Computed values

a-InGaZnO4 model prepared by cooling at 270 K/ps, O atom (neighbours Ga at 1.85 Å (which has 4 O), Ga at 1.87 Å (4 O), In at 2.25 Å (3 O); 2.93 Å from the defect) at an O vacancy holding one H (charge 0; as H on metal; the missing O was bonded to 2 In and 1 Zn; nearest metals In at 1.8 Å, In at 2.0 Å, In at 2.6 Å, Ga at 3.2 Å and Ga at 3.3 Å) | r²SCAN (remark: a learned potential made the glass; this form is never the stable one in HSE06) | s contribution to the local spin moment in the PAW sphere 0.008 electrons | p-orbital spin population in the atom's PAW sphere 0.056 electrons
amorphous oxide of In and Ga in the atomic ratio 1:5, Ga atom (neighbours O at 1.76, 1.83, 1.85 and 1.90 Å; nearest metal Ga at 2.97 Å; 4.24 Å from the defect) at an O vacancy (charge +1; the missing O was bonded to 1 In and 2 Ga; nearest metals Ga at 2.1 Å, In at 2.1 Å, Ga at 2.6 Å, Ga at 2.9 Å and Ga at 3.4 Å) | r²SCAN (remark: a learned potential made the glass; it may ionize in a larger cell; this form is never the stable one in HSE06) | s contribution to the local spin moment in the PAW sphere 0.008 electrons | p-orbital spin population in the atom's PAW sphere 0.007 electrons | atomic d spin population ρd within the PAW radius 0.001 electrons
amorphous oxide of In and Ga in the atomic ratio 1:1, In atom (neighbours O at 2.08, 2.10, 2.20, 2.21, 2.24 and 2.35 Å; nearest metal In at 3.15 Å; 4.95 Å from the defect) at an O vacancy (charge +1; the missing O was bonded to 3 Ga; nearest metals Ga at 1.9 Å, Ga at 2.2 Å, Ga at 2.2 Å, Ga at 3.3 Å and In at 3.3 Å) | r²SCAN (remark: a learned potential made the glass; it may ionize in a larger cell; this form is never the stable one in HSE06) | s contribution to the local spin moment in the PAW sphere 0.005 electrons | p-orbital spin population in the atom's PAW sphere 0.002 electrons | atomic d spin population ρd within the PAW radius 0.001 electrons
amorphous oxide of In and Zn in the atomic ratio 1:3, O atom (neighbours In at 2.05 Å (which has 6 O), In at 2.08 Å (4 O), In at 2.16 Å (6 O); 2.49 Å from the defect) at an O vacancy holding two H (charge +1; as two H on metals; the missing O was bonded to 1 In and 3 Zn; nearest metals In at 1.9 Å, Zn at 2.1 Å, Zn at 2.2 Å, Zn at 2.4 Å and In at 3.3 Å) | LAK on r2SCAN geometries (remark: a learned potential made the glass; the structure isn't a minimum in HSE06; this form is never the stable one in HSE06) | s contribution to the local spin moment in the PAW sphere 0.002 electrons | p-orbital spin population in the atom's PAW sphere 0.058 electrons